First-principles data

According to PBEsol, the (010) surface of Ta3TiC3Si [Cm] (4.6 Å film) has a surface energy of 3.32 J/m2.